Calculated properties

Iron in an interstitial position in monoclinic WO₃ (space group P2₁/c) was studied in HSE06, where its distance between Fe and its nearest neighbor O in the +6 charge state equals 1.85 angstrom, its distance between Fe and its nearest neighbor O in the +4 charge state equals 1.76 angstrom, its distance between Fe and its nearest neighbor O in the +3 charge state equals 2.02 angstrom, its distance between Fe and its nearest neighbor O in the +2 charge state equals 2.04 angstrom and its distance between Fe and its nearest neighbor O in the +1 charge state equals 2.09 angstrom.